Computed values

Crystal; Space group; Method; Result
Cs3KCl4; #65; DFT-HSE06; calculated band gap Eg 6.13 eV
Cr4AuGaC2; #187; DFT-r2SCAN; "CIE L* 77; a* 2; b* coordinate in CIELAB colour space 6; CIELAB chroma C* 7"
C12H9ClN4O3; #9; r²SCAN+rVV10; minimum C–Cl interatomic distance 1.74 Å
Pd5In2Sb; #139; DFT-r2SCAN; average volume per atom 17.0 Å3/atom